Computed values

When N on S's site in Cu2HfTe2S in C2/m is calculated with r²SCAN with HSE06 band edges, the transition level ε(-1/0) measured from the VBM is 0.02 eV and the transition level ε(-1/0) measured down from the CBM is 0.38 eV.